| formula | symmetry | theory | average distance between Si and its 6 nearest neighbours [Å] |
|---|---|---|---|
| AgSnSiGeTe4 | P2/m, #10 | r2SCAN meta-GGA | 2.880 |